First-principles data

PBE predicts that the (010) surface of gamma-TeO2 (P212121) (7.7 Å film) has an ionization potential of 5.86 eV.
AM05 predicts that a (0 0 1) slab of Sc₂AlN₃ (Immm) (18.5 Å film) has an ionization potential of 3.28 eV.
r2SCAN gives a (112̄0) slab of In₂PSb (P3m1) (4.4 Å film) an ionization potential of 5.43 eV.
LDA predicts that the (11-20) surface of NaSnN (P63mc) (8.3 Å film) has an ionization potential of 3.61 eV.
PBE predicts that a (1 0 0) slab of Zn₅S₄Te (I4̄m2) (6.0 Å film) has an ionization potential of 5.05 eV.
PBE+D3(BJ) gives an isolated sheet of HfNCl (Pmmn) (2 layers) an ionization potential of 6.16 eV.
PBEsol gives a thin film exposing the (100) face of In₃PAsSb (about 9 Å thick ({100} on the underlying tetragonal axes)) an ionization potential of 4.72 eV.
As measured, CaF2 (Fm-3m) has an ionisation energy of 11.96 eV (printed as work function, counted from valence band top). HSE06@PBE predicts that the (010) surface of CaF2 (Pnma) (5.3 Å film) has an ionization potential of 10.26 eV.
r2SCAN gives a (0 1 0) slab of SnGeO₄ (Cmmm) (13.1 Å film) an ionization potential of 7.78 eV.
PW91 gives a (0 1 0) slab of LiAsSe₂ (Cc) (10.8 Å film) an ionization potential of 5.14 eV.
r2SCAN predicts that a (0 0 1) slab of Zn₂CuAs₂O₈ (P1̄) (12.6 Å film) has an ionization potential of 7.74 eV.
In experiments on In2O3 (Ia-3), the ionisation energy is 8.15 eV. PBEsol predicts that a (1 0 0) slab of Rh2O3(II)-type In₂O₃ (4.0 Å film) has an ionization potential of 6.11 eV.
r2SCAN predicts that an isolated sheet of Bi₄SeTe₅ has an ionization potential of 5.53 eV.
LDA gives a (0 0 1) slab of monoclinic ZrO₂ (5.3 Å film) an ionization potential of 7.39 eV.
LDA gives an isolated sheet of GaIn₅Te₂Se₄ (Cm) (2 layers) (remark: doubtful) an ionization potential of 5.53 eV.
LDA predicts that a (112̄0) slab of Zn₅S₃Se₂ (R3m) (3.9 Å film) has an ionization potential of 6.14 eV.